First-principles data

crystal, space group, case, functional, remark, result
hydrogen interstitial defect in amorphous In-Ga-Zn oxide of metal composition In:Ga:Zn = 1:3:6, -, 154-atom sample no. 1, HSE06 + transition-state theory with r2SCAN prefactors, "a learned potential made the glass; the activation energy is too high, to judge by measurements", "log10(D [cm²/s]) (q = +1, T = 100 °C) -16.6; log10(D [cm²/s]) (q = +1, T = 200 °C) -13.4; log10(D [cm²/s]) (q = +1, T = 300 °C) -11.4; log10(D [cm²/s]) (q = +1, T = 400 °C) -9.9"
Ge-decorated bcc Mo Σ3(110) twist GB, -, one solute atom per 0.84 nm², GGA-PBEsol, the same calculation in r2SCAN missed its lab check, "segregation energy at the most stable site, relative to a substitutional site in bulk Mo (negative = favorable segregation) -0.16 eV"
"InMe3 adsorbed on hydroxylated tetragonal SrTiO3(001), SrO-ended, with 3.3 OH that bridge two Sr and 3.3 lattice OH per nm²", -, "coverage 0.83 per nm², intact", r2SCAN+rVV10, "not checked against measurements; the real surface's reconstruction is left out; the surface is metastable, as it has a lower form; a bond of the surface opens", "energy of adsorption, negative when adsorption is favorable -1.77 eV"
HfSi, Pnma, interstitial N next to a vacancy of Hf, r²SCAN, not checked against measurements, "ΔEf relative to the most stable N site (Hf-rich limit set by E_f = 0 for a native defect) 6.28 eV; ΔEf relative to the most stable N site (Si-rich limit set by E_f = 0 for a native defect) 0.00 eV; E_f − E_f,min for N sites at mid-range chemical potentials 2.35 eV"
an O vacancy in amorphous In-Sn oxide (In:Sn = 9:1), -, mean over sites, HSE06 (relaxed in HSE06) + transition-state theory with r2SCAN prefactors, "a learned potential made the glass; not checked against measurements; leaves out hops that are too fast for the theory, which lowers the mean", "log10(rate/s⁻¹) at T = 100 °C, vacancy migration by the lowest-barrier single hop, charge +2 5.0; log10(rate/s⁻¹) at T = 250 °C, vacancy migration by the lowest-barrier single hop, charge +2 7.3; log10(rate/s⁻¹) at T = 400 °C, vacancy migration by the lowest-barrier single hop, charge +2 8.6"
exchange reaction BBr3(g) + SiH2I2(g) → BBr2I(g) + SiH2BrI(g), -, -, ωB97X-D3(BJ), -, molar reaction entropy ΔrS at T = 298 K and p = 1 bar 15.6 J/(mol K); vibrational zero-point term in ΔrH 0.0 kJ/mol
"hydroxylated rutile SnO2(110), with 4.7 terminal OH and 4.7 bridging OH per nm²", -, "surface Sn atom (bonded to 5 O, and to S of the adsorbate; 1.9 Å below the adsorbate-free surface's top heavy atom) beside the adsorbed product of the step OH* + H2S → SH* + H2O, coverage 0.78 per nm²", PBEsol ΔSCF on r2SCAN+rVV10 geometries, "its lab check passed, but had no case like this; the product may have lower forms", EB(Sn 3d5/2) − EB(substrate Sn 3d5/2) 0.09 eV
a-InGaZnO (In:Ga:Zn = 2:1:2), -, "O atom (bonded to 3 In and 1 Zn; 2.87 Å from the defect) at interstitial H (charge -1; as a hydroxyl; nearest metals Zn at 2.5 Å, In at 2.8 Å, In at 3.0 Å, In at 3.1 Å and Zn at 3.2 Å)", r²SCAN, "such values missed their lab check; a learned potential made the glass; metals trap two of the electrons, and in HSE06 such forms are almost never as stable as charge +1; the sign means little, as η is near 1", ¹⁷O NMR quadrupolar coupling parameter C_Q -2.82 MHz; asymmetry ηQ of the quadrupole coupling tensor 0.90
grain-boundary diffusion of Si in the fcc Rh Σ5 (001) twist boundary, -, -, RPBE, the same calculation in r2SCAN missed its lab check, Em(Si_Rh–V_Rh) along [310] 0.57 eV; Em(Si_Rh–V_Rh) along [-130] 0.56 eV; silicon interstitial or interstitialcy migration barrier in the [310] direction 1.39 eV; silicon interstitial or interstitialcy migration barrier in the [-130] direction 1.41 eV
a-InGaZnO (In:Ga:Zn = 3:1:1), -, metal with a share of the trapped electrons at an O vacancy holding one H (charge -1; with two electrons trapped on metals), HSE06 ΔSCF on r2SCAN geometries, not checked against measurements; a learned potential made the glass; most sites may ionize in a larger cell; some sites aren't minima in HSE06; some sites include a lasting rearrangement of the glass; most sites are probably less stable than at charge +1, 1σ spread of the Ga 2p core-level binding-energy shift over 14 sites where that atom is Ga 0.33 eV
glassy Ga2O3, -, "Ga atom (bonded to 4 O; 3.63 Å from the defect) at an O vacancy holding one H (charge -1; as H on metal; the missing O was bonded to 3 Ga; nearest metals Ga at 1.5 Å, Ga at 1.8 Å, Ga at 2.2 Å, Ga at 3.3 Å and Ga at 3.4 Å)", HSE06 on r2SCAN geometries, such values missed their lab check; a learned potential made the glass; metals trap two of the electrons, nuclear quadrupole coupling constant C_Q of ⁷¹Ga -17.3 MHz
silicon carbide (SiC), F-43m, "interstitial N at the core of the 90° Shockley partial dislocation with Si core atoms, Burgers vector 1/6⟨112⟩, line along ⟨110⟩, glide plane (111), core structure: glide set, with the double-period reconstruction, one defect per 12.3 Å of line", dielectric-dependent r2SCAN hybrid on r2SCAN geometries, "the same calculation in r2SCAN missed its lab check in Si; the core shifts or is rebuilt, so it depends on the defects' spacing", "dislocation binding energy of the defect with charge +1, positive if attractive 4.18 eV"
monoclinic hafnium oxide, -, "vacancy-W pair (V_Hf–W_Hf), charge -1, spin 1/2, about C1 symmetry, nucleus: W with 7 O at 1.75 to 2.30 Å, part of the defect, 3.67 Å from the atom with the most spin", HSE, transition-metal guests' couplings missed their lab check; this charge is never the stable one; the isotropic part lacks core polarization; in a test radical the isotropic part was over 25% off the all-electron value, axial part b of the tungsten-183 hyperfine interaction (A∥ = a_iso + 2b) -0.08 MHz
Si dangling bond (backed by three Si) with B in place of the Si near the interface of nitrided SiO2 on Si(001), -, 1.4 Å into the Si from interface 1, HSE, one site in one model, "net spin polarization N↑ − N↓ in charge state -1 1 Bohr magnetons; shortest bond length of the B atom, to Si, charge state -1 1.998 angstrom; q_IAO(B), charge state -1 -0.72 e; Hirshfeld spin population of the most spin-polarized atom, B, charge state -1 0.43 Bohr magnetons"
short-circuited Ru(0001)/ZrO2(111)/Ru(0001) capacitor with a polar Pca2_1 film, -, "6 cation planes thick, hcp Ru strained to fit the film, abrupt single-domain model, polarization counted from cubic fluorite, with 1/2 O added and 1/2 H added for each outermost cation at its top interface, polarized away from the top interface", r2SCAN+rVV10, not checked against measurements, Pz(film center)/Pz(bulk) 97 %
Si–N bond cleavage by F⁻ in the silicon nitride cluster model Si(NH2)3-NH2 in aqueous solution, -, "4 further explicit waters, etchant at 1 mol/L, associative path", r2SCAN-D4/SMD//B3LYP-D4, this method missed its lab check, "ΔG‡ for Si-N bond cleavage via TS3 measured from the separated reactants at 25 °C 38.7 kJ/mol; G_rel of the product complex (25 °C, reference: infinitely separated reactants) -30.2 kJ/mol"